Within r²SCAN+rVV10, the reaction Si-C + CH3OH → Si-OCH3 + H-C of one molecule with one Si-C bond in amorphous SiC:H with a hydrogen content of 42 at.% (simulation cell Si$_{40}$C$_{44}$H$_{60}$) (at one 1.88 Å bond picked for a low transition state, with the attacked Si bonded to 4 C, and the leaving C to 4 Si at angles of 85°, 119° and 137° to the bond, before the molecule comes) (remark: the glass is a bond-switching model) is found to have a q$_{Bader}$(attacked Si) of 2.75 e and an atoms-in-molecules (AIM) net charge of the leaving carbon of -2.78 e.

Within r²SCAN+rVV10, the reaction Si-O + NH3 → Si-NH2 + H-O of one molecule with one Si-O bond in a-SiO$_2$ after densification (at one typical 1.62 Å bond of the attacked SiO4 unit, leaving O shared by 2 Si with a bond angle of 137°, molecule adjacent prior to reaction) (remark: the glass is a bond-switching model; other bonds change too) is found to have a q$_{Bader}$(attacked Si) of 3.27 e, an atoms-in-molecules (AIM) net charge of the leaving oxygen of -1.63 e, a net Bader charge on the reacting molecule's N of -1.45 e and a partial charge (Bader) on the transferred H of 0.51 e.

Within r²SCAN+rVV10, the reaction Si-OH + H2S → Si-SH + H2O of one molecule with one Si-OH bond in amorphous SiO2 with one OH group to six Si (modelled as Si36O75H6) (at one 1.61 Å bond picked as typical, with the attacked Si bonded to 4 O, and the leaving O to 1 H and 1 Si at an angle of 117° to the bond, with the molecule beside it, before it reacts) (remark: the glass is a bond-switching model) is found to have a q$_{Bader}$(attacked Si) of 3.26 e, an atoms-in-molecules (AIM) net charge of the leaving oxygen of -1.48 e, a net Bader charge on the reacting molecule's S of 0.10 e and a partial charge (Bader) on the transferred H of -0.01 e.

The reaction Si-Si + H2S → Si-SH + H-Si of one molecule with one Si-Si bond in H$_{12}$Si$_{108}$ model of a-Si:H with 10% H (at one 2.45 Å bond picked for a low product, with the attacked Si bonded to 1 H and 3 Si, and the leaving Si to 4 Si at angles of 109°, 119° and 122° to the bond, before the molecule comes) was studied in r²SCAN+rVV10 (remark: a learned potential made the glass), where its q$_{Bader}$(attacked Si) equals 0.44 e and its atoms-in-molecules (AIM) net charge of the leaving silicon equals 0.04 e.

Within r²SCAN+rVV10, the reaction Si-H + NH3 → Si-NH2 + H2 of one molecule with one Si-H bond in silicon-rich a-SiN:H ([H] = 13 at.%, cell composition Si$_{52}$N$_{56}$H$_{16}$) (at one 1.49 Å bond picked for a low transition state, with the attacked Si bonded to 2 H and 2 N, and the leaving H to 1 Si, with the molecule beside it, before it reacts) (remark: the glass is a bond-switching model) is found to have a q$_{Bader}$(attacked Si) of 2.90 e, an atoms-in-molecules (AIM) net charge of the leaving hydrogen of -0.66 e, a net Bader charge on the reacting molecule's N of -1.25 e and a partial charge (Bader) on the transferred H of 0.41 e.

The reaction Si-O + HCl → Si-Cl + H-O of one molecule with one Si-O bond in amorphous phase of Hf$_2$Si$_2$O$_5$N$_2$ (in the reaction product, for a 1.67 Å bond chosen as representative, where the Si under attack was bound to 2 O and 2 N and the departing O to 2 Si at 129° to the bond) was studied in r²SCAN+rVV10 (remark: a learned potential made the glass; other bonds change too), where its q$_{Bader}$(attacked Si) equals 3.06 e, its atoms-in-molecules (AIM) net charge of the leaving oxygen equals -1.48 e, its net Bader charge on the reacting molecule's Cl equals -0.76 e and its partial charge (Bader) on the transferred H equals 0.64 e.

The reaction Si-O + NH3 → Si-NH2 + H-O of one molecule with one Si-O bond in amorphous phase of Y$_2$Si$_2$O$_7$ (at one 1.61 Å bond picked for a low transition state, with the attacked Si bonded to 4 O, and the leaving O to 1 Si and 2 Y at angles of 88° and 141° to the bond, before the molecule comes) was studied in r²SCAN+rVV10 (remark: a learned potential made the glass), where its q$_{Bader}$(attacked Si) equals 3.22 e and its atoms-in-molecules (AIM) net charge of the leaving oxygen equals -1.56 e.

Within r²SCAN+rVV10, the reaction Si-O + NH3 → Si-NH2 + H-O of one molecule with one Si-O bond in amorphous ZrSiO4 (at one 1.67 Å bond picked for a low transition state, with the attacked Si bonded to 4 O, and the leaving O to 1 Si and 2 Zr at angles of 98° and 105° to the bond, at the transition state) (remark: a learned potential made the glass; other bonds change too; a higher saddle may lie on the way) is found to have a q$_{Bader}$(attacked Si) of 3.20 e, an atoms-in-molecules (AIM) net charge of the leaving oxygen of -1.28 e, a net Bader charge on the reacting molecule's N of -1.57 e and a partial charge (Bader) on the transferred H of 0.59 e.

The reaction Si-O + HCl → Si-Cl + H-O of one molecule with one Si-O bond in amorphous SiOCN with 11% H (modelled as Si40O40N18C10H14) (at one 1.62 Å bond picked as typical, with the attacked Si bonded to 3 O and 1 N, and the leaving O to 2 Si at an angle of 120° to the bond, at the transition state) was studied in r²SCAN+rVV10 (remark: the glass is a bond-switching model; the attacked bond doesn't fully break; a higher saddle may lie on the way), where its q$_{Bader}$(attacked Si) equals 3.18 e, its atoms-in-molecules (AIM) net charge of the leaving oxygen equals -1.54 e, its net Bader charge on the reacting molecule's Cl equals -0.74 e and its partial charge (Bader) on the transferred H equals 0.69 e.

The reaction Si-C + HBr → Si-Br + H-C of one molecule with one Si-C bond in amorphous SiOC (9 at.% C, no H, modeled as Si$_{42}$C$_{10}$O$_{64}$) (at one 1.85 Å bond picked as typical, with the attacked Si bonded to 3 O and 1 C, and the leaving C to 4 Si at angles of 106°, 114° and 122° to the bond, before the molecule comes) was studied in r²SCAN+rVV10 (remark: the glass is a bond-switching model), where its q$_{Bader}$(attacked Si) equals 3.14 e and its atoms-in-molecules (AIM) net charge of the leaving carbon equals -2.75 e.

The reaction Si-O + H2S → Si-SH + H-O of one molecule with one Si-O bond in amorphous organosilicate dielectric (SiCOH) with a CH$_2$ bridge fraction of 0.25 (model composition Si$_{32}$C$_{16}$O$_{48}$H$_{32}$) (once the molecule has reacted with one 1.63 Å bond chosen for a low TS, where the attacked Si had bonds to 3 O and 1 C, and the leaving O to 2 Si with a bond angle of 138°) was studied in r²SCAN+rVV10 (remark: the glass is a bond-switching model), where its q$_{Bader}$(attacked Si) equals 3.02 e, its atoms-in-molecules (AIM) net charge of the leaving oxygen equals -1.49 e, its net Bader charge on the reacting molecule's S equals -0.66 e and its partial charge (Bader) on the transferred H equals 0.63 e.

The reaction Si-O + H2 → Si-H + H-O of one molecule with one Si-O bond in amorphous phase of Si$_4$O$_5$N$_2$ (in the activated complex formed at one typical bond 1.63 Å long, with 2 O and 2 N around the attacked silicon and 2 Si around the outgoing oxygen at 152° to the bond) was studied in r²SCAN+rVV10 (remark: a learned potential made the glass; the highest of 2 saddles), where its q$_{Bader}$(attacked Si) equals 3.13 e, its atoms-in-molecules (AIM) net charge of the leaving oxygen equals -1.54 e, its Bader charge of the molecule's attacking hydrogen equals -0.60 e and its partial charge (Bader) on the transferred H equals 0.56 e.

Within r²SCAN+rVV10, the reaction Si-N + HBr → Si-Br + H-N of one molecule with one Si-N bond in amorphous SiBCN containing 8 atomic percent hydrogen (modeled as Si$_{28}$B$_{24}$N$_{54}$C$_8$H$_{10}$) (at one 1.78 Å bond picked for a low transition state, with the attacked Si bonded to 3 N and 1 C, and the leaving N to 3 Si at angles of 107° and 119° to the bond, in the product) (remark: the glass is a bond-switching model; other bonds change too; the molecule splits at another bond first; the attacked bond doesn't fully break) is found to have a q$_{Bader}$(attacked Si) of 2.81 e, an atoms-in-molecules (AIM) net charge of the leaving nitrogen of -1.98 e, a net Bader charge on the reacting molecule's Br of -0.68 e and a partial charge (Bader) on the transferred H of 0.44 e.

The reaction Si-O + NH3 → Si-NH2 + H-O of one molecule with one Si-O bond in amorphous phase of TiSi$_2$O$_6$ (a single Si–O bond of 1.66 Å picked for a low-lying TS, where the attacked Si has 4 O neighbours and the leaving O has 1 Si and 1 Ti, inclined at 142° to the bond, with the molecule nearby before it reacts) was studied in r²SCAN+rVV10 (remark: a learned potential made the glass; other bonds change too), where its q$_{Bader}$(attacked Si) equals 3.23 e, its atoms-in-molecules (AIM) net charge of the leaving oxygen equals -1.25 e, its net Bader charge on the reacting molecule's N equals -1.48 e and its partial charge (Bader) on the transferred H equals 0.52 e.

Within r²SCAN+rVV10, the reaction Si-O + H2S → Si-SH + H-O of one molecule with one Si-O bond in amorphous phase of Si$_2$N$_2$O (at one 1.63 Å bond picked for a low transition state, with the attacked Si bonded to 3 O and 1 N, and the leaving O to 2 Si at an angle of 122° to the bond, before the molecule comes) (remark: a learned potential made the glass) is found to have a q$_{Bader}$(attacked Si) of 3.19 e and an atoms-in-molecules (AIM) net charge of the leaving oxygen of -1.63 e.

The reaction Si-CH3 + HBr → Si-Br + CH4 of one molecule with one Si-CH3 bond in organosilicate glass (SiCOH) with one methyl group to each Si (modelled as Si22C22O33H66) (at one 1.85 Å bond picked for a low product, with the attacked Si bonded to 2 O and 2 C, and the leaving C to 3 H and 1 Si at angles of 111°, 111° and 112° to the bond, with the molecule beside it, before it reacts) was studied in r²SCAN+rVV10 (remark: the glass is a bond-switching model), where its q$_{Bader}$(attacked Si) equals 3.04 e, its atoms-in-molecules (AIM) net charge of the leaving carbon equals -0.74 e, its net Bader charge on the reacting molecule's Br equals -0.16 e and its partial charge (Bader) on the transferred H equals 0.18 e.